Computed values

| Formula | Space group | Case | Functional | Formation enthalpy [eV/atom] | experiment |
|---|---|---|---|---|---|
| tetragonal Nb4InBi | I4mm, no. 107 | - | r2SCAN+rVV10 | 0.01 | - |
| monoclinic TlAgMgCdSe4 | Pc, no. 7 | - | DFT-r2SCAN | -0.67 | - |
| cubic Y6Nb21C26 | Fm-3m, no. 225 | - | DFT-r2SCAN | -0.58 | - |
| orthorhombic Pb3Ti2W2O13 | Fmm2, no. 42 | - | r2SCAN+rVV10 | -2.33 | - |
| Zr2ON2 | P1 | no spin | DFT-r2SCAN | -2.41 | - |
| arsenopyrite-type RuSbTe | - | - | r2SCAN+rVV10 | -0.39 | - |
| tetragonal IrCu2Zn | P4/mmm, no. 123 | - | DFT-r2SCAN | -0.10 | - |
| orthorhombic BaSrGeSi3 | Pnma, no. 62 | - | DFT-r2SCAN | -0.47 | - |
| NeSF6 | Cmcm | - | r2SCAN+rVV10 | -1.72 | - |
| α-Bi2O3 | P21/c | - | r2SCAN+rVV10 | -1.25 | formation enthalpy = -138 kcal/mol (298 K) |
| Ag2Ru2O7 | Fd-3m | - | r2SCAN+U | -0.64 | - |
| tetragonal La5SiTe4 | I4/m, no. 87 | - | r2SCAN+rVV10 | -1.69 | - |
| orthorhombic YB3C3 | Cmme, no. 67 | - | DFT-r2SCAN | -0.32 | - |
| monoclinic thorium titanate | C2/c, no. 15 | - | DFT-r2SCAN | -3.61 | ThTi2O6 (brannerite, C2/m): formation enthalpy = -3095 kJ/mol, or -3.5642 eV/atom (drop solution calorimetry) |
| Na2CaTeBr2 | Ibam | - | DFT-r2SCAN | -1.82 | - |
| tetragonal Ag8Cu8Al15SbS32 | P-4, no. 81 | - | r2SCANh | -0.89 | - |
| MnCo2Rh6 | P-31m | - | DFT-r2SCAN | -0.03 | - |
| ε-niobium nitride | - | - | DFT-r2SCAN | -1.09 | NbN (phase not stated): formation enthalpy = -237.7 kJ/mol (298 K) |
| tetragonal Ca4MgSn3 | I4/mcm, no. 140 | - | DFT-r2SCAN | -0.71 | - |
| wurtzite aluminum antimonide | - | - | DFT-r2SCAN | -0.26 | AlSb (F-43m): formation enthalpy = -50.4 kJ/mol (298 K) |
| tetragonal NaBa2La4Zn14Al6 | I4/mmm, no. 139 | - | r2SCAN+rVV10 | -0.39 | - |
| hexagonal silver fluoride | P6_3/mmc, no. 194 | - | DFT-r2SCAN | -1.06 | AgF (fluorargyrite): formation enthalpy = -48.9 kcal/mol, or -1.06 eV/atom (298 K) |
| orthorhombic TiNiPd2 | Cmcm, no. 63 | - | DFT-r2SCAN | -0.54 | - |
| Sr6Ge5N2 | Pmmn | - | DFT-r2SCAN | -0.78 | - |
| hexagonal Ag13Ta12N11 | P-6m2, no. 187 | - | DFT-r2SCAN | -0.78 | - |
| monoclinic Ga3AlO6 | P2/c, no. 13 | - | DFT-HSE06 | -2.25 | - |
| PtBr2F2 | P21/c | - | rev-vdW-DF2 | -0.81 | - |
| Heusler Pd2MnSb | Fm-3m | - | DFT-r2SCAN | -0.45 | - |
| HgWSe2 | P63/mmc | - | r2SCAN+rVV10 | -0.43 | - |
| rhombohedral PbLu6Bi9Te24 | R3m, no. 160 | - | DFT-r2SCAN | -0.72 | - |
| orthorhombic Tl2Zn3S4 | C222, no. 21 | - | DFT-r2SCAN | -0.70 | - |
| triclinic BiMg3Al5Te9 | P1, no. 1 | - | r2SCAN+rVV10 | -0.63 | - |